Within WC, MgSn2Bi2 in Cmc2_1, no. 36 is found to have a density of states N(E) averaged over approximately E_F ± 0.2 eV of 0.420 states/eV per atom. Within rev-vdW-DF2, TaMo3Se7Te in P3m1, no. 156 is found to have a density of states N(E) averaged over approximately E_F ± 0.4 eV of 0.260 states/eV per atom. Zr3NbTi2Ge4 in Amm2, no. 38 (-0.8% (100) biaxial strain) was studied in DFT-PBEsol, where its R(589 nm) equals 50.83 %, its optical constant n at 589 nm equals 3.500, its absorption index k at 589 nm equals 2.867, its optical constant n at 193 nm equals 2.107 and its absorption index k at 193 nm equals 2.794. Cd3Zn5S6Te2 in P3m1 (-1.6% biaxial strain in the (0001) plane) was studied in r²SCAN+D3(BJ)-ATM, where its computed minimum direct band gap equals 0.600 eV. TaV2Mo3 in I4/mmm, no. 139 was studied in hybrid DFT (HSE06), where its density of states N(E) averaged over approximately E_F ± 0.4 eV equals 0.646 states/eV per atom. Ta2Mo5 in R-3m, no. 166 was studied in DFT-PBEsol, where its ΔE_f equals -0.14 eV per atom. Within AM05, LiCu3ZrTe4 in P-43m, no. 215 is found to have a min. optical phonon freq. at Γ (imag. as negative) of 58.93 1/cm. MnPSiO in Pmc2_1, no. 26 was studied in hybrid DFT (HSE06), where its computed energy gap equals 0.00 eV.